Calculated properties

| compound | space group | theory | result |
|---|---|---|---|
| Y₆MnGe₂S₁₄ | #143 | r2SCAN meta-GGA | ab-plane hole mass 16 mₑ |
| SnP₂ | #65 | r2SCAN meta-GGA | plasma frequency ωp 5.44 eV; root mean square (RMS) electron velocity on the Fermi surface 8.64 ×10⁵ m/s; ρ0 × λ 15.3 ×10⁻¹⁶ Ω m²; minimum plasma frequency 5.00 eV; ħω_p (max) 5.70 eV; ρ0λ along the best axis 13.6 ×10⁻¹⁶ Ω m² |
| Ti₆CP₂ | #12 | r2SCAN meta-GGA | R at λ = 450 nm 47 %; R at λ = 550 nm 51 %; R at λ = 633 nm 52 %; R at λ = 650 nm 52 % |
| VW2Al | P42/mmc | r2SCAN meta-GGA | principal component of the electric field gradient at the aluminum site -0.88 ×10²¹ V/m²; EFG asymmetry parameter η at the Al site 0.96; magnitude of CQ(Al) 3.13 MHz; highest NQR transition frequency for Al 0.833 MHz |